Calculated properties

Within DFT-r2SCAN, La3Y2Mg (space group P4/mmm) is found to have a Drude plasma energy ħΩ_p of 2.70 eV, a Fermi velocity vF (rms) of 3.49 ×10⁵ m/s, a ρ0λ product of 24.6 ×10⁻¹⁶ Ω m², a minimum plasma frequency of 1.39 eV, a largest principal plasma frequency of 3.16 eV and a resistivity–mean free path product along the best axis of 18.6 ×10⁻¹⁶ Ω m².
Within DFT-r2SCAN, SrAg2InSn (space group Imm2) is found to have a Drude plasma energy ħΩ_p of 4.65 eV, a Fermi velocity vF (rms) of 7.24 ×10⁵ m/s, a ρ0λ product of 18.2 ×10⁻¹⁶ Ω m², a minimum plasma frequency of 3.85 eV, a largest principal plasma frequency of 5.45 eV and a resistivity–mean free path product along the best axis of 15.3 ×10⁻¹⁶ Ω m².